{"formula": "CsTlTcBr6", "sg": "#5", "xc": "r²SCAN+rVV10", "net spin moment [μB/atom]": 0.00}
{"formula": "Cs2IrCl6", "sg": "#225", "xc": "r²SCAN+rVV10", "net spin moment [μB/atom]": 0.11}
{"formula": "TiFe6Ge6", "sg": "#191", "xc": "r2SCAN meta-GGA", "net spin moment [μB/atom]": 0.00}
{"formula": "VFePt6", "sg": "#123", "xc": "r2SCAN meta-GGA", "net spin moment [μB/atom]": 0.77}
{"formula": "Mn5Ni8Sn3", "sg": "#166", "xc": "r2SCAN meta-GGA", "net spin moment [μB/atom]": 1.43}
{"formula": "Cu2ZnAlS4", "sg": "#121", "xc": "r2SCAN meta-GGA", "net spin moment [μB/atom]": 0.00}
{"formula": "Pd4Pt3Ag2", "sg": "#12", "xc": "r2SCAN meta-GGA", "net spin moment [μB/atom]": 0.10}
{"formula": "Pd3Pt12Ga", "sg": "P4/mmm", "xc": "r2SCAN meta-GGA", "net spin moment [μB/atom]": 0.00}
{"formula": "Mn12Ge5", "sg": "R32", "xc": "r2SCAN meta-GGA", "net spin moment [μB/atom]": 0.82}
{"formula": "BaCa5", "sg": "#8", "xc": "r2SCAN meta-GGA", "net spin moment [μB/atom]": 0.01}
{"formula": "Hf4NiCu", "sg": "#123", "xc": "r2SCAN meta-GGA", "net spin moment [μB/atom]": 0.00}
{"formula": "CeGdH2Br4", "sg": "#187", "xc": "r²SCAN+rVV10", "net spin moment [μB/atom]": 0.75}
{"formula": "BaMnGe2Cl8", "sg": "#2", "xc": "r²SCAN+U+rVV10", "net spin moment [μB/atom]": 0.42}
{"formula": "K2MnI2Br4", "sg": "C2/m", "xc": "r²SCAN+U+rVV10", "net spin moment [μB/atom]": 0.33}
{"formula": "BaPtTaO6", "sg": "#149", "xc": "r2SCAN meta-GGA", "net spin moment [μB/atom]": 0.11}
{"formula": "CaNpTiO6", "sg": "#163", "xc": "r2SCAN meta-GGA", "net spin moment [μB/atom]": 0.11}
{"formula": "C6H4CuN6O2", "sg": "P21/m", "xc": "r²SCAN+rVV10", "net spin moment [μB/atom]": 0.00}
{"formula": "Ra2La4CuPtO10", "sg": "#65", "xc": "r²SCAN+U", "net spin moment [μB/atom]": 0.06}
{"formula": "RbPu2Cl5", "sg": "#140", "xc": "r²SCAN+U", "net spin moment [μB/atom]": 1.50}
{"formula": "Y5CoAg4", "sg": "#123", "xc": "r2SCAN meta-GGA", "net spin moment [μB/atom]": 0.00}
{"formula": "AmNbO4", "sg": "P2/c", "xc": "r2SCAN meta-GGA", "net spin moment [μB/atom]": 0.00}
{"formula": "RbPdRu2O8", "sg": "#12", "xc": "r2SCAN meta-GGA", "net spin moment [μB/atom]": 0.00}
{"formula": "Ti3Mn2Ge3", "sg": "#193", "xc": "r2SCAN meta-GGA", "net spin moment [μB/atom]": 0.00}
{"formula": "BaNiReO6", "sg": "#5", "xc": "r²SCAN+U", "net spin moment [μB/atom]": 0.11}